Calculated properties

Crystal  Space group  Method  Result
trigonal BiInGa2O6  P-3m1, trigonal  LDA  single-crystal elastic constant C13 149.4 GPa; single-crystal elastic constant C33 269.2 GPa; single-crystal elastic constant C44 92.53 GPa; Poisson's ratio νH in the Hill approximation 0.341; polycrystalline longitudinal sound velocity 5.940 km s⁻¹; transverse acoustic velocity vT in polycrystalline form 2.920 km s⁻¹
YAg2  P6/mmm  PBEsol  single-crystal elastic constant C13 49.95 GPa; single-crystal elastic constant C33 77.96 GPa; single-crystal elastic constant C44 24.28 GPa; Poisson's ratio νH in the Hill approximation 0.361; polycrystalline longitudinal sound velocity 3.668 km s⁻¹; transverse acoustic velocity vT in polycrystalline form 1.711 km s⁻¹
rhombohedral Li2TaSbO6  R3, rhombohedral  LDA  single-crystal elastic constant C13 103.7 GPa; single-crystal elastic constant C33 299.6 GPa; single-crystal elastic constant C44 128.5 GPa; Poisson's ratio νH in the Hill approximation 0.211; polycrystalline longitudinal sound velocity 6.604 km s⁻¹; transverse acoustic velocity vT in polycrystalline form 3.998 km s⁻¹
CuAu-ordered GaAlN2  P-4m2  PBEsol  single-crystal elastic constant C13 152.8 GPa; single-crystal elastic constant C33 275.4 GPa; single-crystal elastic constant C44 163.2 GPa; Poisson's ratio νH in the Hill approximation 0.259; Vickers hardness (empirical model) 16.92 GPa; polycrystalline longitudinal sound velocity 8.524 km s⁻¹
tetragonal InNaO  P4/mmm, tetragonal  LDA  single-crystal elastic constant C13 25.52 GPa; single-crystal elastic constant C33 259.9 GPa; single-crystal elastic constant C44 40.91 GPa; Poisson's ratio νH in the Hill approximation 0.221; polycrystalline longitudinal sound velocity 4.683 km s⁻¹; transverse acoustic velocity vT in polycrystalline form 2.804 km s⁻¹
1T-zirconium ditelluride  P-3m1, trigonal  rVV10  single-crystal elastic constant C13 14.78 GPa; single-crystal elastic constant C33 46.47 GPa; single-crystal elastic constant C44 15.36 GPa; Poisson's ratio νH in the Hill approximation 0.233
tetragonal ZrTaC2  P4/mmm, tetragonal  PBE  single-crystal elastic constant C13 111.4 GPa; single-crystal elastic constant C33 615.0 GPa; single-crystal elastic constant C44 180.5 GPa; Poisson's ratio νH in the Hill approximation 0.204; polycrystalline longitudinal sound velocity 7.264 km s⁻¹; transverse acoustic velocity vT in polycrystalline form 4.428 km s⁻¹
rhombohedral Al2PAs  R3m, rhombohedral  PBEsol  single-crystal elastic constant C13 42.19 GPa; single-crystal elastic constant C33 153.4 GPa; single-crystal elastic constant C44 37.39 GPa
tetragonal IrAl2  P4/mmm, tetragonal  PBEsol  single-crystal elastic constant C13 84.63 GPa; single-crystal elastic constant C33 406.5 GPa; single-crystal elastic constant C44 63.76 GPa
MgZnPI  P3m1  PBEsol  single-crystal elastic constant C13 10.90 GPa; single-crystal elastic constant C33 42.22 GPa; single-crystal elastic constant C44 6.48 GPa; Poisson's ratio νH in the Hill approximation 0.337; polycrystalline longitudinal sound velocity 3.519 km s⁻¹; transverse acoustic velocity vT in polycrystalline form 1.744 km s⁻¹
TiTaSi2  P-6m2  PBEsol  single-crystal elastic constant C13 126.0 GPa; single-crystal elastic constant C33 352.1 GPa; single-crystal elastic constant C44 124.1 GPa; Poisson's ratio νH in the Hill approximation 0.329; polycrystalline longitudinal sound velocity 5.736 km s⁻¹; transverse acoustic velocity vT in polycrystalline form 2.899 km s⁻¹
ZnSiN2  R-3m  PBE+D3(BJ)  single-crystal elastic constant C13 101.8 GPa; single-crystal elastic constant C33 534.5 GPa; single-crystal elastic constant C44 87.79 GPa; Poisson's ratio νH in the Hill approximation 0.257; polycrystalline longitudinal sound velocity 8.822 km s⁻¹; transverse acoustic velocity vT in polycrystalline form 5.045 km s⁻¹
trigonal Ga2PAs  P3m1, trigonal  LDA  single-crystal elastic constant C13 38.41 GPa; single-crystal elastic constant C33 169.2 GPa; single-crystal elastic constant C44 44.90 GPa; Poisson's ratio νH in the Hill approximation 0.243; Vickers hardness (empirical model) 7.664 GPa; polycrystalline longitudinal sound velocity 5.521 km s⁻¹
trigonal Al4TeSeS2  P3m1, trigonal  rVV10  single-crystal elastic constant C13 11.63 GPa; single-crystal elastic constant C33 37.14 GPa; single-crystal elastic constant C44 8.57 GPa; Poisson's ratio νH in the Hill approximation 0.263
1T-tantalum(IV) sulfide  -  PBE+D3(BJ)  single-crystal elastic constant C13 11.24 GPa; single-crystal elastic constant C33 59.60 GPa; single-crystal elastic constant C44 20.64 GPa; Poisson's ratio νH in the Hill approximation 0.189
rhombohedral Al5P2As3  R3m, rhombohedral  PBE+D3  single-crystal elastic constant C13 38.40 GPa; single-crystal elastic constant C33 151.3 GPa; single-crystal elastic constant C44 37.92 GPa